Computed values

According to WC, neutral antisite P on the Cu sublattice (next to 12 Cu) in cubic Cu$_7$P (Fm-3m) (32-atom cell, P-rich) (remark: doubtful: it includes the strain energy of another functional's geometry) has a formation enthalpy of -0.46 eV. According to HSE06, a neutral Ba-site vacancy in rhombohedral ZrBaP$_2$ (R-3m) (28-atom cell, from the pure elements) (remark: doubtful: it includes the strain energy of another functional's geometry) has a formation enthalpy of 4.28 eV.